orthorhombic Hf1 Nb1 Ni1 in #46, using the TaNbNi cell parameters by LDA => density of states within about 0.2 eV of the Fermi level 0.961 states/eV per atom
PdNiSn2 in P4/mmm by LDA => density of states within about 0.2 eV of the Fermi level 0.516 states/eV per atom, mean Fermi velocity 6.366 10⁵ m/s